Calculated properties

When N on O's site in HfZrO4 (Pc) (polar orthorhombic phase, Hf and Zr in alternate (001) planes, charge 0, spin 1/2, on the O site with 2 Hf and 1 Zr at a mean 2.11 Å, about C1 symmetry, nucleus: Hf with 1 N at 2.10 Å and 6 O at 2.11 to 2.24 Å, 2.1 Å from the atom with the most spin) is calculated with DD-PBE0 on HSE06 geometries (remark: this charge is never the stable one), the net spin on the atom (in its Voronoi cell) is -0.003 electrons.
When the process WSCl(g) + e⁻ → WCl(g) + S⁺(g) + 2e⁻ is calculated with CCSD(T)//ωB97X-D3(BJ) (remark: not checked against measurements), the thermochemical threshold energy at 0 K is 15.83 eV.
We ran r²SCAN on an O atom (bonded to 1 In and 3 Zn; 2.80 Å from the defect) at interstitial H (charge -1; as a hydroxyl; nearest metals Zn at 2.3 Å, In at 2.5 Å, In at 2.6 Å, In at 2.8 Å and In at 2.8 Å) in amorphous In-Zn oxide (In:Zn = 1:1) (remark: not checked against measurements; a learned potential made the glass; metals trap two of the electrons, and in HSE06 such forms are almost never as stable as charge +1; includes a lasting rearrangement of the glass; without the cell's charged background, about 0.2 eV higher per unit of positive charge; with the core hole its sign may differ) and found that its initial-state O 1s binding-energy shift (relative to its element's mean in the defect-free film) is 0.04 eV and its initial-state O 1s binding-energy shift (relative to the same atom without the defect) is -0.18 eV.
We ran r2SCAN+rVV10 on a single W adatom on W(110) with a 3:1 W:Pb mixed surface layer (remark: this method missed its lab check on metal adatoms; the added element's arrangement is assumed; one such structure, met by chance) and found that its adsorption energy from the free atom, once it has entered or rearranged the surface is -9.145 eV.
When an O atom (bonded to 2 In, 1 Ga and 1 Zn; 3.08 Å from the defect) at an O vacancy (charge 0; the missing O was bonded to 1 In, 1 Ga and 1 Zn; nearest metals In at 1.4 Å, Ga at 1.6 Å, Zn at 2.3 Å, Zn at 2.8 Å and Zn at 3.0 Å) in am-InGaZnO4 is calculated with r²SCAN (remark: such values missed their lab check; a learned potential made the glass), the quadrupole coupling C_Q of ¹⁷O is 2.95 MHz and the field-gradient asymmetry η is 0.58.
When the gas-phase dissociation CuCp(PH3) → CuCp + PH3 is calculated with ωB97M-V//ωB97X-D3(BJ) (remark: not checked against measurements), the bond dissociation energy at 0 K is 1.65 eV.
We ran GGA-PBEsol on AlN (wurtzite), Mg content 6.25% and W content 2.08% of cation sites (stress-free, one quasi-random Al44Mg3WN48 cell, single domain) (remark: not checked against measurements) and found that its piezoelectric constant e33 is 1.75 C/m², its piezoelectric constant e31 is -0.65 C/m², its piezoelectric constant e15 is -0.32 C/m² and its piezoelectric constant e31,f of a clamped film is -1.26 C/m².
We ran HSE on a Bi-for-Al substitution in alpha-Al<sub>2</sub>O<sub>3</sub> (R-3c, no. 167) and found that its distance from the Bi atom to its nearest neighbour, O (charge +2) is 1.99 Å, its displacement of the Bi atom from the lattice site (charge +2) is 0.07 Å, its distance from the Bi atom to its nearest neighbour, O (charge +1) is 2.06 Å, its displacement of the Bi atom from the lattice site (charge +1) is 0.23 Å, its distance from the Bi atom to its nearest neighbour, O (charge 0) is 2.13 Å and its displacement of the Bi atom from the lattice site (charge 0) is 0.35 Å.
When the migration of a lattice Al atom into a neighboring V_Al site in copper dialuminide (I4/mcm, tetragonal) (3.19 Å jump with fractional vector 0.18, -0.5, 0) is calculated with RPBE (remark: not checked against measurements), the energy barrier is 0.92 eV.
We ran r2SCAN ΔSCF on r2SCAN+rVV10 geometries on β-Si3N4(0001) with 6.0 Cl and 6.0 NH per nm² (remark: its lab check passed, but had no case like this) and found that its core-level Si 2p3/2 binding energy (interior line, about 5 Å deep, from the vacuum level, calibrated to one measured line) is 106.91 eV and its core-level N 1s binding energy (interior line, about 5 Å deep, from the vacuum level, calibrated to one measured line) is 402.66 eV.
We ran PBEsol ΔSCF on r2SCAN+rVV10 geometries on a Cl atom (bonded to 3 Ru of the surface) of reacted AlMe2Cl (split into CH3Al (on Ru), CH3 (on Ru) and Cl (on Ru)) on clean Ru(0001) surface (coverage 0.99 per nm²) (remark: not checked against measurements; other products may be lower) and found that its core-level Cl 2p3/2 binding-energy shift (relative to Cl bonded to Al in gaseous AlMe2Cl, after adding the adsorbate-free surface's work function) is -1.18 eV.
When a chemisorbed H atom on cyclopentadienyl-modified Mo(110) (2.3 ligands/nm²) (1.75 nm² cell) is calculated with RPBE//rev-vdW-DF2 (remark: the same calculation in rev-vdW-DF2 missed its lab check on clean surfaces; the clean surface's cell may differ in width), the change in adsorption energy from the clean surface (positive if weaker) is 0.04 eV.